{"formula": "Ti3Si2", "sg": "P4/mbm", "xc": "r²SCAN", "ratio of the two largest principal plasma energies (smaller/larger)": 0.68, "fraction of incident solar radiation absorbed by a flat surface [%]": 47, "visible light transmittance of a film 10 nm thick [%]": 27, "quasi-static Q_LSPR (−ε1/ε2) at 633 nm": 0.00, "reflectance at 633 nm [%]": 50, "reflectance difference between polarizations at 633 nm [points]": 1}